DFT-r2SCAN gives Li2BaP2O7 (Cmm2) a formation energy of -2.7 eV/atom.
DFT-r2SCAN predicts that cubic Mn$_2$CoNi (Fm$\bar{3}$m) has a largest atomic moment of 3.42 μB, a magnetisation of 2.20 T, a size of the spin polarisation at Fermi level of 74 % and a lead of parallel spins over the best other order of 164.8 meV per magnetic atom.